First-principles data

According to DFT (r2SCAN), Li₂BaPt₃ (space group P6/mmm) has a net spin moment of 0.00 Bohr magnetons per atom.

According to r²SCANh, Ti₁₅GeO₃₂ (space group P4̄m2) has a net spin moment of 0.00 Bohr magnetons per atom.

According to DFT (r2SCAN), Ca₂TiO₄ (space group Pbam) has a net spin moment of 0.00 Bohr magnetons per atom.

At the r²SCANh level, Magnéli phase V₅O₉ (space group P1̄) shows a net spin moment of 0.50 Bohr magnetons per atom.

According to DFT (r2SCAN), Zr2Mo2C3 (space group C2/m) has a net spin moment of 0.00 Bohr magnetons per atom.

At the r²SCAN+U level, AlW₃O₈ (space group P1̄) shows a net spin moment of 0.00 Bohr magnetons per atom.

At the DFT (PBEsol) level, Y₂V₂O₇ (space group I4̄m2) shows a net spin moment of 0.18 Bohr magnetons per atom.

According to r²SCAN+U, SrCu₂₃O₂₄ (space group P1̄) has a net spin moment of 0.00 Bohr magnetons per atom.

According to r²SCAN+rVV10, Fe₆CoSi (space group P4/mmm) has a net spin moment of 2.11 Bohr magnetons per atom.

At the DFT (r2SCAN) level, BaCdGeTe₄ (space group Ama2) shows a net spin moment of 0.00 Bohr magnetons per atom.

At the HSEsol level, YInTe2 (space group R-3m) shows a net spin moment of 0.00 Bohr magnetons per atom.

According to DFT (r2SCAN), Mn₄FeSi₃ (space group P3̄1m) has a net spin moment of 1.70 Bohr magnetons per atom.

According to r²SCAN+rVV10, AgZn₃InS₅ (space group P1) has a net spin moment of 0.00 Bohr magnetons per atom.

At the DFT (r2SCAN) level, Ba₂Pd₁₂Ge₇ (space group P6̄) shows a net spin moment of 0.00 Bohr magnetons per atom.

According to r²SCANh, PbMg15Ge8Si8N32 (space group P1) has a net spin moment of 0.00 Bohr magnetons per atom.

At the r²SCAN+rVV10 level, CaCu4P2 (space group P42/mnm) shows a net spin moment of 0.00 Bohr magnetons per atom.

According to DFT (r2SCAN), ErRhP (space group I4₁md) (remark: 4f moments left out) has a net spin moment of 0.00 Bohr magnetons per atom.

According to rev-vdW-DF2, Ca₂SeI₂ (space group R3̄m) has a net spin moment of 0.00 Bohr magnetons per atom.

At the DFT (r2SCAN) level, Gd₃TaO₇ (space group Cmcm) (remark: the magnetic order is undecided) shows a net spin moment of 0.64 Bohr magnetons per atom.

According to DFT (r2SCAN), HfCoZn (space group Imma) has a net spin moment of 0.28 Bohr magnetons per atom.

At the r²SCAN+rVV10 level, EuGe2-type calcium disilicide shows a net spin moment of 0.00 Bohr magnetons per atom.

According to DFT (r2SCAN), Co4Rh (space group I4/m) has a net spin moment of 1.78 Bohr magnetons per atom.

At the r²SCAN+rVV10 level, Ag2ZnGeSe2S2 (space group C2) shows a net spin moment of 0.00 Bohr magnetons per atom.

According to DFT (r2SCAN), HoRhSb (space group Pnma) (remark: 4f moments left out) has a net spin moment of 0.00 Bohr magnetons per atom.